DFT results

Formula  Symmetry  Functional  Remark  Result
Hg<sub>2</sub>AsCl  P3m1, no. 156  MACE-MPA-0 (machine-learned potential)  -  volume 31.7 Å³/atom
CoIn<sub>3</sub>  P6<sub>3</sub>/mmc, no. 194  LDA  doubtful  density of states within about 0.2 eV of the Fermi level 0.793 states/eV per atom